First-principles data

r²SCAN run on As1 B1 (F-43m), [111] compression with full transverse and shear relaxation finished: separation of the boron–arsenic neighbours most extended by the load at 0% applied compressive strain = 2.072 Å, separation of the boron–arsenic neighbours most extended by the load at 0.8% applied compressive strain = 2.071 Å, separation of the boron–arsenic neighbours most extended by the load at 2% applied compressive strain = 2.068 Å, separation of the boron–arsenic neighbours most extended by the load at 4% applied compressive strain = 2.063 Å, separation of the boron–arsenic neighbours most extended by the load at 6% applied compressive strain = 2.060 Å, separation of the boron–arsenic neighbours most extended by the load at 8% applied compressive strain = 2.056 Å